DFT results

ωB97M-V//ωB97X-D3(BJ) gives the gas-phase reaction CH3CH2OH + Si(OH)(OSiH3)3 → H2O + Si(OSiH3)3(OCH2CH3) (second reactant: a molecular model of a lone silanol; surface modeled: silica) an Eckart transmission coefficient for the highest-energy transition state at 100 °C of 1.8, an Eckart transmission coefficient for the highest-energy transition state at 200 °C of 1.4, an Eckart transmission coefficient for the highest-energy transition state at 300 °C of 1.3 and an Eckart transmission coefficient for the highest-energy transition state at 400 °C of 1.2.
PBEsol predicts that polar orthorhombic (Pca21) ZrO2 with Ga on 12.5% of the cation sites and F on 6.25% of the anion sites (stress-free, one quasi-random Zr28Ga4O60F4 cell, single domain, axis 1 the long one and 3 along the polarization as counted from fluorite) (remark: not checked against measurements) has an elastic constant C11 of 287 GPa, an elastic constant C22 of 340 GPa, an elastic constant C33 of 353 GPa, an elastic constant C23 of 123 GPa, an elastic constant C13 of 89 GPa and an elastic constant C12 of 109 GPa.
PBEsol predicts that rock-salt GaN co-doped with 25 at.% Zn and 25 at.% Zr (cation basis) (fully relaxed, single Ga24Zn12Zr12N48 SQS) (remark: not checked against measurements) has an a-axis lattice parameter of 4.363 Å.
HSE06 gives a Li substitutional on Ga in β-gallium oxide (Ga site, CN = 4 (O), d_avg = 1.84 Å, M = 2 μB (q = 0), 1 μB (q = -1)) a generalized coordinate change ΔQ, charge states 0/-1 of 2.33 amu^½ Å and a maximum atomic displacement between charge states 0 and -1 of 0.22 Å.
RPBE//rev-vdW-DF2 predicts that the reaction COH* → CO* + H* on Si-terminated NbSi2(10-12) (remark: not checked against measurements) has a Δ_rE for separately adsorbed species of -1.05 eV.
ωB97M-V//ωB97X-D3(BJ) predicts that the gas-phase F-loss channel [ZrF(NH2)]⁺ → [Zr(NH2)]⁺ + F (remark: not checked against measurements) has a dissociation energy at 0 K of 6.24 eV.
scalar-relativistic MP2 predicts that an isolated pair of neutral Kr and Ru atoms (lowest electronic state found, relative to the separate atoms) (remark: not checked against measurements) has an interaction energy at a separation of 3 Å of 0.061 eV and an interaction energy at a separation of 3.25 Å of 0.008 eV.
rev-vdW-DF2//r²SCAN+rVV10 gives the reaction Ru(EtCp)2 → C14H17Ru* + H* (by C-H scission, on the surface's metal atoms; Ru(EtCp)2 = bis(ethylcyclopentadienyl)ruthenium) at a full inhibitor layer of ethanol (bound by EtOH → C2H5O* + ½ H2; 6.7 per nm²) on bare (100) face of TiN (1.78 nm² of surface per supercell) (remark: not checked against measurements; other bonds change too) a reaction energy before product desorption, relative to the separated reactants of 2.02 eV.
HSE06 gives a complex of a F substitutional on O and a C substitutional on Si in α-quartz silica (charge 0, spin 1/2, about C1 symmetry, nucleus: O with 2 Si at 1.61 Å, 3.76 Å from the atom with the most spin) a Fermi contact hyperfine coupling a_iso of ¹⁷O of -5.87 MHz, a ¹⁷O dipolar hyperfine coupling T (A∥ = a_iso + 2T) of -0.50 MHz, a nuclear quadrupole coupling constant of ¹⁷O of -5.56 MHz, a nuclear quadrupole coupling asymmetry η of 0.20, a N↑ − N↓ in the atom's Voronoi cell of 0.004 electrons and a s-orbital spin population in the atom's PAW sphere of 0.001 electrons.
scalar-relativistic r²SCAN gives the isolated neutral Na–Sb diatomic system (lowest-lying state found, central collision (b = 0), energy in the centre-of-mass frame) (remark: not checked against measurements) a classical turning point at 1000 eV of 0.513 Å and a classical turning point at 3000 eV of 0.3434 Å.
r2SCAN predicts that a free-standing [2-1-10] nanowire (d = 1.23 nm) of hexagonal osmium [#194] (periodic cell containing 23 atoms) (remark: not checked against measurements; magnetic here, unlike the bulk, perhaps spuriously) has an energy per atom relative to the bulk crystal at 0 K of 1.074 eV per atom and an excess energy per unit nominal surface area at 0 K of 3.75 J/m².
r²SCAN-D4/SMD//B3LYP-D4 gives the aqueous cleavage of the Si-N bond of SiF3-N(SiH3)2 (a cluster model of silicon nitride) by OH⁻ with N(CH3)4⁺ (3 further explicit waters, etchant at 1 mol/L, its parts already together, associative path) (remark: this method missed its lab check; the change with temperature is unreliable; ωB97M-V's Si-N barriers are far below those from measured etch rates) a log10 of the Eyring rate constant per bond (s⁻¹) at 80 °C and 1 M preassociated etchant of 2.3.
r²SCAN+rVV10 predicts that a neutral S atom on C's site in H-terminated 4H-SiC(000-1) (simulation box cross-sectional area: 0.98 nm2) (remark: the dopant has lost some of that site's bonds) has a mean length of the S atom's bonds to the host (in the top atomic layer) of 2.34 Å.
r²SCAN+rVV10 predicts that the reaction Ru* + 2 HCOOH(g) → Ru(HCOO)2(g) + H2(g) at the added Ru atom (originally bonded to 3 Ru) on Ru(0001) carrying one adatom (periodic surface cell, 1.57 nm² in area) (remark: not checked against measurements) has a total reaction energy per atom removed of 1.65 eV.
r²SCAN+rVV10 predicts that Ti-substituted wurtzite Zn0.67Mg0.33O (cation-site fraction 2.08%) with compensating cation vacancies (cation-site fraction 2.08%) (fully relaxed, single Zn30Mg16TiO48 SQS) (remark: not checked against measurements) has an a-axis lattice parameter of 3.250 Å and a unit-cell parameter c of 5.138 Å.
LC-ωPBE-D3(BJ)/SMD//B3LYP-D4 gives Si-Si bond cleavage in SiH(OH)2-SiH3 (a cluster model of silicon) by HF2⁻ in aqueous solution (associative pathway, 3 additional explicit waters, etchant concentration 1 mol/L) (remark: this method missed its lab check; the change with temperature is unreliable) a log10 of the pseudo-first-order Eyring rate constant per bond in s⁻¹ at 80 °C and 1 mol/L etchant of 0.0.